First-principles data

1. Hg PKA in AlAs (ε = −2.5%): DFT-PBEsol Frenkel pair energy 4.00 eV
2. Tl PKA in GaAs (ε = −1.72%): DFT-PBEsol Frenkel pair energy 4.78 eV, relaxation volume of the defect pair -6.88 Å^3
3. Ga PKA in GaP (ε = +0.2%): DFT-PBEsol Frenkel pair energy 5.41 eV, relaxation volume of the defect pair -1.11 Å^3
4. Tl PKA in GaSb (ε = +1%): DFT-PBEsol Frenkel pair energy 2.95 eV, relaxation volume of the defect pair -8.72 Å^3